Computed values

Formula & Space group & Case & Functional & Remark & Surface energy per unit area [J/m²] \\
\hline
(10-10) MgCdSeS surface & P3m1 & - & r²SCAN & - & 0.44 \\
palladium diantimonide (PdSb2) & Pa-3 & (111) facet & r²SCAN & - & 0.85 \\
(311) ScNi4In surface & F-43m & without spin polarization & r2SCAN+rVV10 & - & 2.20 \\
(10-3) SnSe3 surface & P2_1/m & - & r2SCAN+rVV10 & - & 0.27 \\
(21-31) Y3RuO6 surface & R-3 & - & r²SCAN & may be polar & 1.29 \\
(311) In7AlAs8 surface & F-43m & - & r2SCAN+rVV10 & - & 0.87 \\
(22-1) LaMoO4 surface & P2_1/c & - & r²SCAN & - & 0.68 \\
(312) Sc4CoPt surface & I422 & - & r²SCAN & - & 1.43 \\